1. Hg3(SO4)S2 [Cmc21]: r2SCAN+rVV10 density 7.02 g/cm³, cohesive energy 3.16 eV/atom
2. yttrium molybdenum nitride (YMo4N5) [Pbcm]: DFT (r2SCAN) density 7.28 g/cm³, cohesive energy 5.75 eV/atom, states at Fermi level 0.348 per eV per atom
3. Co6GeSi [P4/mmm]: DFT (r2SCAN) density 8.58 g/cm³, energy above competing phases 15 meV/atom, cohesive energy 4.74 eV/atom, states at Fermi level 0.46 per eV per atom
4. nickel molybdenum nitride (NiMoN2) [P63/mmc]: DFT (r2SCAN) density 8.05 g/cm³, energy above competing phases 5 meV/atom, cohesive energy 5.29 eV/atom, states at Fermi level 0.07 per eV per atom
5. Mg3O2(SeO3) [P21/c]: r2SCAN+rVV10 density 4.09 g/cm³, energy above competing phases 74 meV/atom, cohesive energy 4.78 eV/atom
6. SrCo2NbN3 [P4/nmm]: DFT (r2SCAN) density 6.52 g/cm³, energy above competing phases 228 meV/atom, cohesive energy 5.11 eV/atom, states at Fermi level 0.42 per eV per atom
7. NiSbAs [Pbca]: DFT (r2SCAN) density 7.69 g/cm³, energy above competing phases 10 meV/atom, cohesive energy 3.58 eV/atom, states at Fermi level 0.21 per eV per atom
8. thallium manganese oxide (TlMnO3) [Pnma]: DFT (r2SCAN) density 9.06 g/cm³, energy above competing phases 108 meV/atom, cohesive energy 4.19 eV/atom, states at Fermi level 0.16 per eV per atom
9. gold(I) oxide in the cuprite structure: r2SCAN+rVV10 density 13.10 g/cm³, cohesive energy 3.41 eV/atom
10. rock-salt rubidium chloride, nonmagnetic calculation: DFT (r2SCAN) density 2.78 g/cm³, cohesive energy 3.25 eV/atom [experiment: RbCl (Fm-3m): cohesive energy 151.6 kcal/mol; RbCl (NaCl type, Fm-3m): density 2.76 g/cm³]
11. gallium germanide (Ga5Ge2) [Aem2], nonmagnetic calculation: DFT (r2SCAN) density 4.90 g/cm³, cohesive energy 3.12 eV/atom
12. Al2Hf3N5 [P3m1]: DFT (r2SCAN) density 9.67 g/cm³, energy above competing phases 186 meV/atom, cohesive energy 6.64 eV/atom, states at Fermi level 0.26 per eV per atom